Crystal & Symmetry & Theory & Atomisation energy per atom calculated with diffusion QMC [eV/atom] & experiment \\
\hline
calcium sulfate & P6$_2$22 & diffusion Monte Carlo on cohesion (with LDA's fixed nodes) & 5.02 & CaSO4 (Cmcm): cohesive energy = 2887.8 kJ/mol (298 K, standard enthalpy of atomisation) \\
Rb$_2$Sr$_3$I$_8$ & C2/m & diffusion Monte Carlo on cohesion (with LDA's fixed nodes) & 3.24 & - \\